Calculated properties

We ran CCSD(T)-corrected RPA+rSE//r²SCAN+rVV10 on adsorbed CO on TMS-capped α-cristobalite SiO2(101), 2.4 O-TMS/nm² and 2.4 OH/nm² (associative (non-dissociative) adsorption at 0.61 nm⁻²) (remark: not checked against measurements; one of several forms of this termination) and found that its adsorbate binding energy Eb (more negative = stronger binding) is -0.23 eV.

When the etch step HCl(g) → Cl (on 1 Ge) + H (on 1 O) (HCl splitting its H-Cl bond, starting over Ge and O) on bare rutile GeO2(110) (1.07 nm² cell) is calculated with r²SCAN+rVV10 (remark: sensitive to the slab's thickness; charges from the smooth valence density), the combined Bader charge of the atoms originally in the gas phase, with the products still adsorbed is 0.11 e.

We ran ωB97M-V//ωB97X-D3(BJ) on the gas-phase dissociative ionization e⁻ + TaCl2(NMe2) → TaCl2 + NMe2⁺ + 2 e⁻ (remark: not checked against measurements; a ground state's spin is unsure; spin-contaminated; the ion is taken intact, though it has a lower isomer) and found that its thermochemical threshold Eth(0 K) is 12.92 eV.

When the etch step *NbO + *F → NbOF(g) (the Nb is an adatom, and takes F from the terrace) on Nb(110) with 7.3 F/nm² on the terrace (in-plane supercell area: 1.23 nm2) is calculated with r²SCAN+rVV10 (remark: not checked against measurements; the open-shell product is less sure), the reaction energy with the separated products as the final state is 4.93 eV, the product desorption energy is 4.78 eV and the E_des of the product from its lowest-energy adsorbed state found is 5.14 eV.

When Zr on Li's site in ferroelectric LiNbO3 (R3c) is calculated with DFT-HSE06 (remark: this charge state isn't settled), the nearest-neighbour Zr–O distance, charge state +3 is 2.03 Å, the Zr displacement from the ideal lattice site, charge state +3 is 0.08 Å, the nearest-neighbour Zr–O distance, charge state +2 is 2.03 Å and the Zr displacement from the ideal lattice site, charge state +2 is 0.05 Å.

When the first intermediate in the aqueous cleavage of the Si-O bond of Si(OSiH3)2F-OSiH3 (a cluster model of SiO2) by water (helped by NH4⁺) (3 further explicit waters, etchant at 1 mol/L, associative path; at this point: adduct) is calculated with B3LYP-D4/C-PCM, the length of the Si–O bond to the leaving group is 1.650 Å.

We ran LC-ωPBE-D3(BJ)/SMD//B3LYP-D4 on H3O⁺-assisted hydrolysis of B(OH)2–NHSiH3 (a cluster mimicking SiBN) at the B–N bond in water (associative attack at 1 molar etchant, with 3 more water molecules included explicitly) (remark: this method missed its lab check) and found that its ΔGRC relative to isolated reactants (T = 25 °C) is 33.6 kJ/mol, its ΔG‡(TS1) vs. separated reactants (B–O formation, 25 °C) is 55.0 kJ/mol, its free energy of intermediate 1 (adduct) at 25 °C with respect to the separated reactants is 16.7 kJ/mol, its Gibbs free energy of the second intermediate (adduct) relative to the separated reactants at 25 °C is 30.5 kJ/mol, its Gibbs free energy change from the isolated reactants to transition state 3 (boron–nitrogen bond scission) at 25 °C is 44.2 kJ/mol and its product-complex free energy at 25 °C, referenced to the free reactants is -17.2 kJ/mol.

When a Zn atom (bonded to 5 O; to 4 O without the defect; 2.61 Å from the defect) at interstitial H (charge +1; as a hydroxyl; nearest metals Zn at 2.6 Å, In at 2.7 Å, In at 2.8 Å, Ga at 3.2 Å and Ga at 3.2 Å) in low-density amorphous structure of InGaZnO4 at 5.53 grams per cubic centimetre is calculated with HSE06 on r²SCAN geometries (remark: such values missed their lab check; a learned potential made the glass; includes a lasting rearrangement of the glass), the QCC C_Q for Zn-67 is -22.4 MHz.

We ran DD-RSH-CAM on a manganese substitutional on zirconium in ferroelectric orthorhombic ZrO2 (remark: this charge state isn't settled) and found that its nearest-neighbour Mn–O distance, charge state +3 is 1.84 Å, its Mn displacement from the ideal lattice site, charge state +3 is 0.52 Å, its nearest-neighbour Mn–O distance, charge state +1 is 1.87 Å, its Mn displacement from the ideal lattice site, charge state +1 is 0.43 Å, its nearest-neighbour Mn–O distance, charge state 0 is 1.86 Å and its Mn displacement from the ideal lattice site, charge state 0 is 0.32 Å.

When gaseous PbO (name: lead monoxide) is calculated with ωB97X-D3(BJ), the zero-point energy EZP is 0.051 eV and the ωe is 819 cm-1.

We ran PBE0-D3(BJ)//ωB97X-D3(BJ) on the gas-phase dissociative electron attachment e⁻ + HCOOH → O2CH + H⁻ (parent molecule: formic acid) (remark: not checked against measurements) and found that its thermochemical threshold Eth(0 K) is 3.96 eV.

We ran RPBE//rev-vdW-DF2 on SiClF3* → SiClF2* + F* on Ru/Si-terminated RuSi(110) with the CsCl structure (remark: the saddle is mainly another motion than the bond's breaking; the reactant is unbound in this method, so this means little) and found that its activation barrier relative to the adsorbed reactant is 1.34 eV.

We ran PBE0-D3(BJ)//ωB97X-D3(BJ) on gaseous FeH(CO)2 (name: dicarbonylhydridoiron) (remark: a ground state's spin is unsure) and found that its doublet–quartet electronic energy gap (ED − EQ) is 0.24 eV.

When a scandium substitutional on magnesium in ordered Mg0.5Zn0.5O (Pmc21, No. 26) (chemically ordered alloy, growth conditions giving the lowest formation energy, Δμ(Sc) = -4.73 eV, Δμ(Mg) = -2.66 eV with respect to elemental Sc and Mg) is calculated with r²SCAN with HSE06 band edges (remark: the host itself is unstable; the chemical potentials are unsure; not checked against measurements), the defect formation energy of the +1 charge state for EF at the valence band edge is -2.65 eV and the energy of defect formation with the Fermi level at the gap centre is -0.71 eV.

When a Ga vacancy near the interface of Al2O3 on GaN(0001) (GaN (000-1) N-face against Al2O3, interface 2, 4.2 Å into GaN, site bonded to 4 N) is calculated with HISS (remark: one site in one model; a metastable level in HSE06; the defect moves or rebonds away from this site; includes a wider rearrangement of the stack; not converged with the cell's size; the same calculation in HSE06 missed its lab check), the Fermi level position above the GaN VBM where the stable charge state changes between +3 and +2 is 1.56 eV.

We ran r²SCAN+rVV10 on polar orthorhombic (Pca21) Hf0.5Zr0.5O2 with Ca on 3.12% of the cation sites and compensating vacancies on 1.56% of the O sites ((111) thin film, in-plane biaxial strain 0%, one Zr16Hf15CaO63 quasirandom supercell, homogeneous ferroelectric switching along the Pbcm path in which O²⁻ penetrates the cation planes) (remark: this method missed its lab check; real films switch at far lower fields) and found that its Ec (intrinsic, max. path slope, forward) is 17.7 MV/cm and its backward intrinsic coercive field (maximum-slope estimate from the switching path) is 16.5 MV/cm.

We ran DD-r²SCAN on an oxygen substitutional on nitrogen neighboring an interstitial hydrogen atom in GaN (ground-state configuration in each charge state) (remark: the pair may not be bound; not checked against measurements) and found that its algebraically smallest eigenvalue of Pij, the elastic dipole tensor, in the +2 charge state with EF at the valence-band edge (positive if the crystal expands) is 3.0 eV, its intermediate principal value of the elastic dipole tensor (positive = expansive) for charge state +2, Fermi level at the VBM is 6.3 eV and its P_max(q = +2, EF = E_VBM), largest eigenvalue of the elastic dipole tensor (positive = expansion) is 10.8 eV.

When gaseous SrBr2⁻ (doublet, anion of: strontium dibromide) is calculated with ωB97X-D3(BJ), the Hirshfeld charge on Sr is 0.05 e, the net charge on each Br atom from Hirshfeld population analysis is -0.53 e, the Hirshfeld Nα − Nβ for the Sr atom is 0.96 and the Hirshfeld ρs per Br atom is 0.02.

When the I2 stacking fault on (0001) in a random wurtzite Zn0.667Mg0.333O alloy (segregation not included) is calculated with PBEsol on r²SCAN geometries (remark: the same calculation in r2SCAN missed its lab check), the specific fault energy is 96.2 mJ/m².

When a surface Ni atom (bonded to 4 Si, and to O of the adsorbate; 0.1 Å above the adsorbate-free surface's top heavy atom) beside intact adsorbed acetic acid on bare NiSi(010), in the setting Pnma, whose b is the shortest axis (coverage 0.89 per nm²) is calculated with r²SCAN ΔSCF on r²SCAN+rVV10 geometries (remark: its lab check passed, but had no case like this; the thin slab distorts; the surface is metastable, as it has a lower form; its calibration, in a metal, may not carry over; at best metastable, as a reacted form is lower), the Ni 2p3/2 core-electron binding energy (CEBE) from EF on a scale anchored to one measured line is 852.78 eV.

When the gas-phase reaction cyclo[CHCHCHCHCHCHCHCH] → cyclo[CCHCHCHCHCHCHCH] + H is calculated with ωB97M(2)//PBE0-D3(BJ), the reaction enthalpy at 298 K is 411.3 kJ/mol.

We ran LAK + Boltzmann transport with a constant mean free path on Bi3In5 (I4/mcm, No. 140) (structure optimized with r2SCAN) (remark: the same calculation in r2SCAN missed its lab check; without dispersion, so weakly bound layers or chains may lie too far apart; a component's sign depends on the scattering that is assumed; may not be converged) and found that its ordinary Hall effect (OHE) coefficient in a weak a-axis magnetic field at 295 K (negative for electrons) is -4.58 ×10⁻¹⁰ m³/C, its RH (ordinary, B → 0, B ∥ c, T = 295 K, negative if electron-like) is -0.766 ×10⁻¹⁰ m³/C and its orientation-averaged normal Hall coefficient at 295 K (low field, negative for n-type conduction) is -3.31 ×10⁻¹⁰ m³/C.

When the etch step *Ir + *F → IrF(g) (the Ir is an adatom, and takes F from the terrace) on Ir(111) with 1.0 F per nm² on its terrace (1.02 nm² cell) is calculated with RPBE//r²SCAN+rVV10 (remark: not checked against measurements; another form of the site takes a further ligand with no barrier; its electronic state is in doubt), the ΔE_rxn before desorption of the products is -0.08 eV and the reaction energy to the adsorbed product in its lowest form found is -1.54 eV.

We ran r²SCAN+rVV10//rev-vdW-DF2 on the reaction Mo((CH3)3CN)2(N(CH3)2)2(g) + 4 Si2Cl6(g) → MoSi2(s) + 6 SiCl4(g) + 2 CH3C(CH2)CH3(g) + 4 HCN(g) + 5 H2(g) (remark: this method missed its lab check, putting depositions too far uphill) and found that its reaction energy from total electronic energies is 7.64 eV, its ΔrG at 200 °C, pi = 1 bar for every gas is -1.70 eV, its ΔrG at 300 °C, pi = 1 bar for every gas is -3.31 eV and its ΔrG at 400 °C, pi = 1 bar for every gas is -4.92 eV.

We ran ωB97X-D3(BJ) on gaseous WO2H⁺ (singlet, cation of: hydridodioxotungsten) and found that its Hirshfeld charge on W is 1.28 e, its net charge on each O atom from Hirshfeld population analysis is -0.15 e and its Hirshfeld charge on H is 0.02 e.

We ran DFT-PBEsol on the band of the N-H stretch of weakly hydrogen-bonded NH bonded to two Si (one mode per cell) at the reacting site after the step N-MoF5* + NH3 → N-MoF4(NH2)* + HF (earlier: MoF6 binds at N-H and loses F as HF; one surface proton had also moved) on NH2/NH-terminated β-Si3N4(0001) (6.0 NH2 nm⁻², 6.0 NH nm⁻²) (slab model with a cell area of 1.5 nm²) (remark: not checked against measurements; the product may have lower forms) and found that its IR intensity per cell with the field normal to the surface is 7.7 km/mol.

We ran rev-vdW-DF2//r²SCAN+rVV10 on the reaction Al(NH3)* + NH3(g) → Al(NH3)2* at the added Al atom (originally bonded to 5 F) on α-AlF3(01-12) with one extra AlF3 formula unit (in-plane supercell area: 1.92 nm2) (remark: not checked against measurements; a state may be metastable) and found that its reaction energy of the ligand uptake step is -1.75 eV.

We ran DFT-r2SCAN on an iridium substitutional on aluminum in alpha-Al2O3 (charge 0, atom: O with 3 Al at 1.84 to 2.02 Å and 1 Ir at 2.04 Å, 2.0 Å from the defect) and found that its ground-state q_Bader(O) is -1.48 e and its Δq_Bader(O) relative to the pristine bulk is 0.19 e.

We ran RPBE//r²SCAN+rVV10 on the reaction Sn(PMe3)* + PMe3(g) → Sn(PMe3)2* at a top Sn atom (originally bonded to 6 F) on SnF4(001) surface (in-plane supercell area: 1.65 nm2) (remark: not checked against measurements; a state may be metastable) and found that its reaction energy of the ligand uptake step is 0.42 eV.

We ran RPBE on Cl at the Σ13 (431)[-111] symmetric tilt grain boundary in bcc Mo (one solute atom per 1.01 nm²) (remark: only its sign in r2SCAN was checked against measurements) and found that its Rice-Wang ΔW_sep per solute, most favorable free-surface site on either side of the fracture (< 0 embrittling) is -4.96 eV.

When one Ir atom on free-standing monolayer 1H-MoS2 with one S vacancy in the upper face, at 2% biaxial tension is calculated with RPBE on r²SCAN+rVV10 geometries (remark: the same calculation in r2SCAN+rVV10 missed its lab check), the binding strength at the deepest site, measured from the isolated atom (positive if bound) is 4.68 eV, the transition-state energy for penetration relative to the free atom is -1.30 eV, the energy change from an adatom on the pristine sheet to the most stable site is -2.12 eV and the ETS for penetration vs. adatom on the pristine sheet is 1.26 eV.

We ran r²SCAN+rVV10 on the etch step (*Si)2(*SiF)SnF + HF(g) → (*Si)(*SiF)SnF2 + *SiH (HF breaking the Sn-Si back bond; Sn in place of the reacting Si atom) on F-terminated Si(100)-(2×1) (one F per dimer atom) (lateral cell size: 1.18 nm²) and found that its Sn-F distance at the transition state (a bond that the reaction forms) is 2.11 Å, its Si-H distance at the transition state (a bond that the reaction forms) is 1.80 Å, its fluorine–hydrogen separation in the transition state for the bond that breaks is 1.19 Å, its tin–silicon separation in the transition state for the bond that breaks is 3.04 Å and its TS imaginary frequency (lower bound) is 905 cm-1.